Simulation summary

[LDA] tetragonal Sr₂ZnGa₃Al₄ (space group P4̄m2): formation energy = -0.37 eV/atom
[HSE06] orthorhombic Zr₂GaP (space group Cmcm): formation energy = -1.15 eV/atom
[r2SCAN] hexagonal Li₂Ba₂PAs (space group P6̄m2): formation energy = -1.15 eV/atom
[PET-MAD-S 1.6 (machine-learned potential)] rhombohedral KRb₂Ag₃Sb₂ (space group R3̄m): formation energy = -0.39 eV/atom
[r²SCAN+rVV10] tetragonal MgRu₂Al₃ (space group P4/mmm): formation energy = -0.55 eV/atom
[LDA] tetragonal BaCa₄Cd (space group P4/mmm): formation energy = -0.11 eV/atom
[r2SCAN] Al4AsS3 (space group I4/mmm): formation energy = -0.56 eV/atom
[r2SCAN] rhombohedral Sn₂TeS₃ (space group R3̄m): formation energy = -0.40 eV/atom
[r²SCAN+rVV10] hexagonal MoRh₂ (space group P6₃/mmc): formation energy = -0.05 eV/atom
[PET-OMAD-S (machine-learned potential)] Lu2PtPd (space group Fm-3m): formation energy = -1.10 eV/atom
[r2SCAN] trigonal PbWF₆ (space group P312): formation energy = -2.43 eV/atom
[r2SCAN] orthorhombic barium triselenide (space group Cmcm): formation energy = -1.18 eV/atom
[PBEsol] monoclinic CuGeSiP₃ (space group Cm): formation energy = -0.17 eV/atom
[SCAN+rVV10] BaSr4Ca (space group P4/mmm): formation energy = 0.01 eV/atom
[LDA] rhombohedral GaScO₃ (space group R3c) (remark: doubtful: it includes the strain energy of another functional's geometry): formation energy = -3.06 eV/atom
[HSE06] orthorhombic Ag₂SiSe₃ (space group Cmc2₁): formation energy = -0.36 eV/atom
[optB88-vdW] orthorhombic CaInCl₃ (space group Cmcm): formation energy = -2.08 eV/atom
[PET-OMat-S (machine-learned potential)] cubic CrAg₃Te₄ (space group P4̄3m): formation energy = -0.07 eV/atom
[HSE06] tetragonal TaCu₂Al₃ (space group P4mm) (remark: doubtful: it includes the strain energy of another functional's geometry): formation energy = -0.09 eV/atom
[HSE06] orthorhombic SrMg₂Au (space group Cmcm): formation energy = -0.47 eV/atom
[RPA@r²SCAN] trigonal Zr₂N (space group P3̄m1): formation energy = -1.27 eV/atom
[MS0] tetragonal TiRhIr₂Al₈ (space group P4/mmm) (remark: doubtful: it includes the strain energy of another functional's geometry): formation energy = -0.51 eV/atom
[PBEsol] monoclinic Sc₄SnO₈ (space group C2/m): formation energy = -3.09 eV/atom
[vdW-DF-cx] tetragonal Au₂HgGeTe₄ (space group I4̄2m) (remark: doubtful: it includes the strain energy of another functional's geometry): formation energy = 0.04 eV/atom
[r2SCAN] Li2PdSb (space group F-43m): formation energy = -0.70 eV/atom
[PBEsol] cubic CrMn₂Pd (space group Fm3̄m) (remark: doubtful): formation energy = 0.13 eV/atom
[PBEsol+D3(BJ)] rhombohedral RbSe₃Br (space group R3m) (remark: doubtful: it includes the strain energy of another functional's geometry): formation energy = -0.38 eV/atom
[r2SCAN] AgRu2 (space group P63/mmc): formation energy = 0.31 eV/atom
[SCAN] monoclinic GaAlP₂ (space group C2/m) (remark: doubtful: it includes the strain energy of another functional's geometry): formation energy = -0.39 eV/atom
[SCAN+rVV10] rhombohedral PbLa₂SnO₆ (space group R3): formation energy = -2.68 eV/atom
[LAK] ZrIr2Ga (space group I4/mmm) (remark: doubtful: it includes the strain energy of another functional's geometry): formation energy = -0.87 eV/atom
[PBEsol] cubic CsRbV₂N₄ (space group F4̄3m): formation energy = -0.84 eV/atom